Simulation summary

AgZnInTe3 [Cm, #8] by r2SCAN+rVV10 -> magnetic moment per atom 0.00 Bohr magnetons per atom
SrGaGe [P63/mmc] by r2SCAN -> phonon-limited resistivity at 300 K along the most conductive direction (r2SCAN, with any spin-orbit correction) 72.91 μΩ cm
spinel CdCr2O4 [Fd-3m], (211) surface by r2SCAN+U (remark: may be polar) -> surface energy σ 1.92 J m⁻²
La7Pb3O2 [Cmmm, #65] by r2SCAN+rVV10 -> ρ_calc 8.36 g/cm³, energy relative to the most stable decomposition products 52 meV per atom, E_coh 5.22 eV per atom, total DOS at the Fermi energy 0.70 per eV per atom